Am$_{2}$O$_{2}$(CN$_{2}$) [P$\bar{3}$m1] by r2SCAN meta-GGA -> magnetic moment 0.00 μB/atom
CuZn$_{3}$Po$_{4}$ [P$\bar{4}$3m] by r2SCAN+rVV10 -> magnetic moment 0.00 μB/atom
Ba2BiSbO6 [C2/m] by r2SCAN meta-GGA -> magnetic moment 0.00 μB/atom
SrRh$_{2}$Ge$_{2}$ [I4/mmm] by r2SCAN meta-GGA -> magnetic moment 0.00 μB/atom
PrHoAl$_{4}$ [F$\bar{4}$3m] by r2SCAN meta-GGA (remark: 4f moments left out) -> magnetic moment 0.00 μB/atom [measured: Ho0.5Pr0.5Al2 (alloy): saturation moment per atom 1.13 μB (4.2 K)]
RbNbB2O6 [Pmn21] by r2SCAN meta-GGA -> magnetic moment 0.00 μB/atom
cubic ZnTe by HSE06 hybrid DFT -> magnetic moment 0.00 μB/atom
Ba2AuAl [P21/m] by r2SCAN meta-GGA -> magnetic moment 0.00 μB/atom
HfIrSn [P-62m] by r2SCAN meta-GGA -> magnetic moment 0.00 μB/atom
CaAu [P2$_{1}$/m] by DFT (PBE) -> magnetic moment 0.00 μB/atom
YPtSb [F-43m] by r2SCAN meta-GGA -> magnetic moment 0.00 μB/atom
vacancy-ordered double perovskite Cs$_{2}$ZrCl$_{6}$ by r2SCAN+rVV10 -> magnetic moment 0.00 μB/atom
Mg$_{2}$Pd$_{3}$Ga$_{2}$Sn$_{2}$ [P3m1] by DFT-LDA -> magnetic moment 0.00 μB/atom
Ba$_{4}$Pt$_{3}$Au [P$\bar{3}$m1] by r2SCAN meta-GGA -> magnetic moment 0.00 μB/atom
GaOCl [P4/nmm] by r2SCAN+rVV10 -> magnetic moment 0.00 μB/atom
La$_{4}$Rh$_{8}$P$_{9}$ [Cmcm] by r2SCAN meta-GGA -> magnetic moment 0.00 μB/atom
ZrSiTe [Cmcm] by DFT (PBE) -> magnetic moment 0.00 μB/atom
Zr2SiAs3 [Pmc21] by r2SCAN meta-GGA -> magnetic moment 0.00 μB/atom
Cs$_{2}$PdPt$_{2}$S$_{4}$ [Fddd] by r2SCAN+rVV10 -> magnetic moment 0.00 μB/atom
Sc$_{3}$TiGeAs$_{3}$ [Pm$\bar{3}$m] by r2SCAN+rVV10 -> magnetic moment 0.00 μB/atom
Th$_{5}$GeS$_{4}$ [I4/mmm] by DFT (PBE) -> magnetic moment 0.00 μB/atom
PbHfSnO6 [P42nm] by HSE06+D3 -> magnetic moment 0.00 μB/atom
KYTh$_{3}$As$_{5}$ [R3m] by r2SCAN meta-GGA -> magnetic moment 0.00 μB/atom
KRhS$_{2}$ [R$\bar{3}$m] by r2SCAN+rVV10 -> magnetic moment 0.00 μB/atom
Ba$_{2}$Ir [Cmcm] by DFT (PBE) -> magnetic moment 0.00 μB/atom
HfZrSe [P4/nmm] by r2SCAN+rVV10 (remark: the magnetic order is undecided) -> magnetic moment 0.00 μB/atom
TlMgCl$_{3}$ [Pnma] by r2SCAN meta-GGA -> magnetic moment 0.00 μB/atom
CsLaSiS$_{4}$ [Pnma] by r2SCAN+rVV10 -> magnetic moment 0.00 μB/atom
La3Ta2N6 [C2/m] by r2SCAN meta-GGA -> magnetic moment 0.00 μB/atom
CaInCl$_{3}$ [Cmcm] by r2SCAN meta-GGA -> magnetic moment 0.00 μB/atom
TaReO$_{6}$ [Fm$\bar{3}$m] by r2SCAN meta-GGA -> magnetic moment 0.00 μB/atom
PbFCl-type NdOCl by DFT-LDA (remark: 4f moments left out) -> magnetic moment 0.00 μB/atom